{"compound": "dissociative electron attachment to gas-phase SnF(NH2)2 forming NH2⁻ and SnF(NH2)", "method": "CCSD(T)//ωB97X-D3(BJ)", "remark": "not checked against measurements", "E_th (thermochemical, 0 K) [eV]": 0.38}